{"compound": "hexagonal AgPd3AuNi", "space_group": "No. 187", "method": "PBEsol+DMFT", "calculated band gap [eV]": 0.00}